Q: What does DFT (PBEsol) give for the Te_Zn^{×} defect (next to 1 Se and 3 Te) in Zn2SeTe (No. 160) (28-atom cell, from the pure elements)?
A: The defect formation energy is 2.9 eV.

Task: estimate the hybrid DFT (HSE06) result for the V_As^{×} defect (site 3 of 8) in Ga5In3As8 (No. 160) (48-atom cell, from the pure elements) (remark: doubtful: it includes the strain energy of another functional's geometry).
Answer: defect formation energy 3.7 eV

Task: estimate the DFT (r2SCAN) result for a neutral Pt-on-Sc antisite in ScPt2Zn (I-4m2) (36-atom cell, from the pure elements).
Answer: defect formation energy 3.1 eV

Task: estimate the DFT (r2SCAN) result for a neutral Rh vacancy in HfRh3B (Pm-3m) (35-atom cell, from the pure elements).
Answer: defect formation energy 0.5 eV

Task: estimate the DFT (r2SCAN) result for a neutral Cu-on-Zn antisite (site 3 of 3) in Cu6Zn6In (C2/m) (26-atom cell, from the pure elements).
Answer: defect formation energy 0.2 eV

Task: estimate the DFT (r2SCAN) result for the V_O^{×} defect (6-fold site) in NbSr6O8 (No. 225) (30-atom cell, from the pure elements).
Answer: defect formation energy 7.1 eV

Task: estimate the hybrid DFT (HSE06) result for the V_Na^{×} defect in BaNa2SiSe4 (No. 121) (32-atom cell, from the pure elements) (remark: doubtful: it includes the strain energy of another functional's geometry).
Answer: defect formation energy 3.3 eV

Task: estimate the PET-MAD-S 1.6 (machine-learned potential) result for the V_Pd^{×} defect in PdPt3Zr2Si4 (No. 115) (40-atom cell, from the pure elements).
Answer: defect formation energy 1.1 eV

Task: estimate the PET-MAD-S 1.6 (machine-learned potential) result for a neutral Y-on-Ga antisite (site 3 of 3) in Y4Ga3Al (Pmm2) (32-atom cell, from the pure elements).
Answer: defect formation energy 2.9 eV

Task: estimate the DFT (r2SCAN) result for the V_Si^{×} defect (site 4 of 4) in SnSi7Ge8 (No. 38) (32-atom cell, from the pure elements).
Answer: defect formation energy 2.6 eV

Task: estimate the MACE-MPA-0 (machine-learned potential) result for the V_Al^{×} defect in AlGaHf4N2 (No. 187) (32-atom cell, from the pure elements).
Answer: defect formation energy 2.3 eV

Task: estimate the DFT (PBEsol) result for the V_Ga^{×} defect (site 4 of 4) in Ga5Zn3Sr2 (No. 115) (30-atom cell, from the pure elements).
Answer: defect formation energy 1.2 eV

Q: What does r2SCAN-L give for the V_Se^{×} defect (next to 3 Cd and 3 Sn) in Sn3CdSe4 (No. 166) (32-atom cell, from the pure elements) (remark: doubtful: it includes the strain energy of another functional's geometry)?
A: The defect formation energy is 2.3 eV.

Q: What does hybrid DFT (HSE06) give for a neutral Cs vacancy in Cs2NaTiF6 (Fm-3m) (30-atom cell, from the pure elements) (remark: doubtful: it includes the strain energy of another functional's geometry)?
A: The defect formation energy is 2.6 eV.

Q: What does PET-OMAD-S (machine-learned potential) give for the Sr_i^{×} defect in ZnCa3Sr (No. 8) (30-atom cell, from the pure elements)?
A: The defect formation energy is 1.0 eV.

Q: What does PET-MAD-S 1.6 (machine-learned potential) give for the V_Pt^{×} defect (next to 5 Sb and 1 Sn) in SnPt2Sb3 (No. 6) (24-atom cell, from the pure elements)?
A: The defect formation energy is 3.4 eV.

Q: What does DFT (PBEsol) give for the Pt_Al^{×} defect (next to 6 Al, 2 Cu and 6 Ni) in Al6CuNi4Pt (No. 99) (24-atom cell, from the pure elements)?
A: The defect formation energy is 0.3 eV.

Task: estimate the DFT (LDA) result for the V_Al^{×} defect in AlGa3AsSb3 (No. 1) (32-atom cell, from the pure elements) (remark: doubtful: it includes the strain energy of another functional's geometry).
Answer: defect formation energy 2.5 eV

Task: estimate the r2SCAN+D3(BJ) result for a neutral Pd vacancy in V6PdAl (Pm-3) (32-atom cell, from the pure elements).
Answer: defect formation energy 4.0 eV

Q: What does PET-MAD-S 1.6 (machine-learned potential) give for the V_S^{×} defect in a sheet of Ga2TeS (48-atom cell, from the pure elements)?
A: The defect formation energy is 3.5 eV.

Task: estimate the r2SCAN+SOC result for the V_Al^{×} defect (site 1 of 2) in AlGaIn2Sb4 (No. 6) (32-atom cell, from the pure elements) (remark: doubtful: it includes the strain energy of another functional's geometry).
Answer: defect formation energy 2.5 eV

Task: estimate the rev-vdW-DF2 result for the Ti_Pd^{×} defect in Al8PdTi2 (No. 123) (44-atom cell, from the pure elements) (remark: doubtful: it includes the strain energy of another functional's geometry).
Answer: defect formation energy 2.6 eV

Q: What does DFT (PBEsol) give for the V_Pt^{×} defect in Pd2PtZr (No. 123) (32-atom cell, from the pure elements)?
A: The defect formation energy is 2.8 eV.

Task: estimate the hybrid DFT (HSE06) result for a neutral Zr vacancy (site 2 of 2) in Zr4InSiC2 (P-6m2) (32-atom cell, from the pure elements) (remark: doubtful: it includes the strain energy of another functional's geometry).
Answer: defect formation energy 5.5 eV